monoclinic ZrO₂ in P2₁/c, #14, chlorine incorporated on the oxygen sublattice complexed with silicon incorporated on the zirconium sublattice, charge 0, spin 1/2, on the O site with 3 Zr at a mean 2.09 Å, about C1 symmetry, nucleus: Zr with 7 O at 2.05 to 2.32 Å, 5.65 Å from the atom with the most spin
functional: r²SCAN on HSE06 geometries
remark: not checked against measurements; this charge is never the stable one
⁹¹Zr nuclear quadrupole coupling constant (NQCC): -25.6 MHz

HfZrO₄ in Pc, #7, lanthanum incorporated on the hafnium sublattice, polar orthorhombic phase, Hf and Zr in alternate (001) planes, charge +2, spin 3/2, about C1 symmetry, nucleus: Zr with 7 O at 2.03 to 2.28 Å, 8.26 Å from the atom with the most spin
functional: HSE
remark: a lower, rearranged state exists; the defect's images may have set the spin's place
⁹¹Zr nuclear quadrupole coupling constant (NQCC): 23.4 MHz
quadrupole asymmetry parameter: 0.63
Voronoi spin population of the atom: 0.008 electrons
integrated s spin density inside the atomic PAW sphere: 0.002 electrons
spin-up minus spin-down p occupation in the atom's PAW sphere: 0.003 electrons
d contribution to the site's PAW-sphere spin magnetisation: 0.002 electrons